Simulation summary

Compound  Space group  Case  Method  Remark  Result
gaseous BBr2(NHMe2)  -  name: dibromo(dimethylamine)boron  ωB97M-V//ωB97X-D3(BJ)  not checked against measurements  adiabatic ionization energy 5.21 eV
NbN  P-6m2, No. 187  vacancy-assisted indium migration, substituting for Nb, as a complex with a vacant Nb site  optB86b-vdW on r²SCAN geometries  not checked against measurements  vacancy–solute binding energy, positive for attraction 0.46 eV
TiSi2  Fddd, No. 70  vacancy-assisted bismuth migration, Si-site substitutional–vacancy pair, vacancy also on the Si site, a shortest and c longest axis  optB86b-vdW on r²SCAN geometries  the same calculation in r2SCAN missed its lab check  diffusion activation energy at constant vacancy concentration 0.41 eV
clean α-Al2O3(0001)  -  reaction AlCl3(CH3CN)2* + 3 H* (on O) → Al vacancy holding 3 H + AlCl3(CH3CN)2(g) at a top Al atom (originally bonded to 3 O), surface unit cell of 1.37 nm²  HSE06-D3(BJ)//r²SCAN+rVV10  not checked against measurements; a state may be metastable; crowded by its periodic images  ΔE_des of the etch product 3.48 eV
amorphous In-Ga-Zn oxide (In:Ga:Zn = 1:2:1)  -  In atom (bonded to 5 O and 1 H; to 5 O without the defect; 2.07 Å from the defect) at interstitial H (charge -1; as H on metal; nearest metals Ga at 1.7 Å, In at 2.1 Å, Zn at 3.5 Å, Ga at 3.6 Å and Ga at 3.8 Å)  LAK on r²SCAN geometries  such values missed their lab check, which had only other elements; a learned potential made the glass; usually not the lowest form at this charge; includes a lasting rearrangement of the glass  C_Q (e²qQ/h) of ¹¹⁵In 392 MHz
reaction 2 Ni(PF3)4(g) + 3/2 [AlCl3]2(g) + 9/2 H2(g) → Ni2Al3(s) + 8 PF3(g) + 9 HCl(g)  -  -  ωB97M-V with measured sublimation enthalpies and rev-vdW-DF2's formation energy of the solid  this method missed its lab check  reaction enthalpy at 298 K 10.40 eV
amorphous multicomponent oxide with In, Ga and Zn cations in a mole ratio of 3:2:1  -  In atom (bonded to 6 O at 2.12 to 2.23 Å), no defects, quench #4  r²SCAN with semicore states  such values missed their lab check, which had only other elements; a learned potential made the glass  C_Q (e²qQ/h) of ¹¹⁵In 165 MHz
Si vacancy near the SiO2/4H-SiC(11-20) interface  -  4H-SiC region, 2.3 Å from interface no. 1, 4 C in the site's first coordination shell  HSE06 hybrid DFT  one site in one model; the defect moves or rebonds away from this site; its rebonding leaves an atom further out short of a bond; a broken-symmetry spin state; this method missed its lab check  U_eff (q = +1) 0.76 eV; U_eff (q = 0) 0.59 eV
initially bare ZrN(100), after adsorbing 7.2 H per nm²  -  0.84 nm² cell  RPBE//r²SCAN+rVV10  a rebuilt layer, which a real surface needn't reach  vacuum level relative to the Fermi level 4.00 eV; change in surface work function compared with the surface before modification 1.88 eV
Si–O bond-breaking reaction of the SiO2 model cluster Si(OSiH3)(OH)F-OSiH3 with HF and H3PO4 in water  -  1 M pre-complexed etchant, +3 explicit H2O, associative route  ωB97M-V/SMD//B3LYP-D4  this method missed its lab check; a structure keeps a stray imaginary mode  relative electronic energy of the first intermediate (adduct, separated reactants = 0) -34.8 kJ mol⁻¹
amorphous indium-gallium oxide (3:1 In:Ga)  -  O atom (bonded to 4 In; 2.59 Å from the defect) at interstitial H (charge -1; as H on metal; nearest metals In at 1.9 Å, In at 2.0 Å, Ga at 2.7 Å, In at 3.2 Å and In at 3.2 Å)  r2SCAN meta-GGA  such values missed their lab check; a learned potential made the glass; usually not the lowest form at this charge; includes a lasting rearrangement of the glass  C_Q(¹⁷O) 2.59 MHz; quadrupolar asymmetry parameter η_Q 0.50
diffusion of the pair of substitutional C and a vacancy on Si sites along the Σ5 (310)[001] symmetric tilt grain boundary in fluorite CoSi2  -  -  r2SCAN meta-GGA  not checked against measurements; not relaxed in its magnetic state  defect formation energy at the boundary minus that of the same defect in bulk CoSi2 -2.91 eV
zinc-blende CdTe  F-43m  As on Cd's site  HSE06 hybrid DFT  a lower state may be missing; a charge may not be stable; a further charge may be stable  lowest stable defect charge state -1 e
an O vacancy near the interface of Al2SiO5 on GaN(0001)  -  3.3 Å into the amorphous Al2SiO5 from interface 2, the N face, (000-1), of GaN against Al2SiO5, at a site bonded to 1 Al + 1 Si  HSE06 hybrid DFT  one site in one model  M_tot (spin) for charge state +1 1 μB; minimum aluminum–aluminum separation across the vacancy in the +1 charge state 3.24 Å; maximum on-site spin moment from Hirshfeld partitioning, on Si, charge state +1 0.46 μB
reaction Ir(EtCp)(chd)* + O* → Ir(cyclo[CH2CHCHCHCHCH])(EtCp)* + OH* on Ir(111)  -  chd: 1,3-cyclohexadiene  harmonic transition-state theory on RPBE//rev-vdW-DF2  an adsorbate's ring lies on the surface, and has nearly left its metal  log10 of the reverse rate coefficient in s⁻¹ per surface site at 300 °C, for unit coverages of the reacting species -3.7
2H-AlN  -  scandium–silicon complex (ScAl–SiAl), charge 0, spin 1/2, about C1 symmetry, nucleus: Al with 4 N at 1.87 to 1.90 Å, 5.29 Å from the atom with the most spin  DD-PBE0 on HSE06 geometries  the isotropic part lacks core polarization  isotropic component of the aluminum-27 hyperfine interaction 25.6 MHz; b(²⁷Al) = (A_∥ − A_iso)/2 0.88 MHz
reaction Rh(acac)(cod)* → Rh(cyclo[CH2CH2CHCHCH2CHCHCH])(acac)* + H* on Rh(211) precovered with 11.2 H per nm²  -  1.78 nm² cell, acac: acetylacetonate, cod: 1,5-cyclooctadiene  rev-vdW-DF2  this method missed its lab check on clean surfaces' barriers  reaction barrier measured from the adsorbed reactant 1.00 eV
substitutional nitrogen (N_O) near the interface in an amorphous Al2O3-on-InGa3Zn2O8 stack, both layers amorphous  -  d = 2.5 Å from interface 1 into a-InGa3Zn2O8, first shell 2 Ga / 2 Zn  r2SCAN meta-GGA  one site in one model; the glass itself may hold the carrier; includes a wider rearrangement of the stack; not converged with the cell's size; an unsure charge correction; the same calculation in HSE06 missed its lab check  ε(+5/-1) − E_VBM, a-InGa3Zn2O8 1.27 eV
amorphous InGaZnO4 surface carrying 6.9 × 10¹⁴ OH/cm²  -  band of the bend of OH bonded to Al and In (the higher in wavenumber of 2 such; one mode per cell) at the reacting site after the step O-H* + AlMe3 → O-AlMe2* + CH4, 1.2 nm² supercell  rev-vdW-DF2  such values missed their lab check in r2SCAN+rVV10; one small patch, and a learned potential made the glass; the product may have lower forms  harmonic frequency 788 1/cm
HI* → H* + I* on Si-terminated tetragonal MoSi2(112) with 14.5 preadsorbed O atoms per nm²  -  1.24 nm² surface supercell  RPBE//rev-vdW-DF2  not checked against measurements; the surface itself rearranges; an adsorbed state may be short-lived; the layer rearranges into a lower form than its reference; the layer has a lower arrangement that the search missed; may include a further rebuilding of the surface  reaction energy E_rxn, non-interacting separate adsorbates -2.53 eV
Ni2Si  Pnma, No. 62  vacancy-assisted tantalum migration, Ni-substitutional, in a pair with V_Ni, axes chosen so that c > a > b  optB86b-vdW on r²SCAN geometries  the same calculation in r2SCAN missed its lab check  diffusion activation energy at constant vacancy concentration 1.44 eV
InP  F-43m  Ge on In's site at the P core of the 90° Shockley partial, Burgers vector 1/6⟨112⟩, line along ⟨110⟩, glide plane (111), core structure: glide set, with the double-period reconstruction, one defect per 16.7 Å of line  r2SCAN meta-GGA  this method missed its lab check in Si; includes the potential of a charged line, which depends on the cell  E_b to the dislocation (E_b > 0 attractive), E_F − E_VBM = 0.49 eV 0.18 eV; E_b to the dislocation (E_b > 0 attractive), E_F − E_VBM = 1.03 eV 0.59 eV
amorphous gallium-zinc oxide (1:1 Ga:Zn)  -  O atom (bonded to 3 Ga; 2.89 Å from the defect) at an O vacancy holding one H (charge +1; as H on metal; the missing O was bonded to 2 Ga and 1 Zn; nearest metals Ga at 1.8 Å, Zn at 2.0 Å, Ga at 2.8 Å, Ga at 3.5 Å and Ga at 3.6 Å)  r2SCAN meta-GGA  such values missed their lab check; a learned potential made the glass  C_Q(¹⁷O) 5.28 MHz; quadrupolar asymmetry parameter η_Q 0.05
substitutional zinc (Zn_Hf) near the interface in an amorphous HfO2-on-InGaZnO4 stack, both layers amorphous  -  6-coordinated site (all O) in amorphous HfO2, 2.6 Å away from interface 2  TASK  one site in one model; a metastable level in HSE06; the glass itself may hold the carrier; the same calculation in HSE06 missed its lab check  ε(-1/-2) − E_VBM, a-InGaZnO4 0.71 eV